Computed values

| formula | case | functional | intrinsic atomic orbital charge on Pb [e] | mean intrinsic atomic orbital charge per glycinate ligand [e] | intrinsic atomic orbital charge on the most positive H [e] |
|---|---|---|---|---|---|
| aqueous-phase [Pb(C$_2$H$_4$NO$_2$)$_2$] | distorted seesaw, singlet, ligand bound by 2 amine N and 2 carboxyl O; ligand, in any protonation state: glycinate | ωB97M-V/SMD//B3LYP-D4 with no outer waters | 1.21 | -0.61 | 0.333 |